Li2SiS3 (space group Cmc21), at 8 GPa; HSE; calculated band-gap energy: 4.17 eV
Ac2SeSCl2 (space group P-4m2); r²SCAN; ω_max(Γ) of the simulation cell: 237.6 cm⁻¹; mixing energy relative to AcSCl and AcSeCl in the F-43m structure: 3.061 meV atom⁻¹
YInAl2N4 (space group I-4), (001) in-plane biaxial strain of +3%; PET-OMAD-S+D3(BJ) (machine-learned potential); min. optical phonon freq. at Γ (imag. as negative): 157.3 cm⁻¹
Co4ZrTaSi4 (space group Cmmm), (001) in-plane biaxial strain of -1.6%; GGA-PBEsol; volume: 12.5 Å³ per atom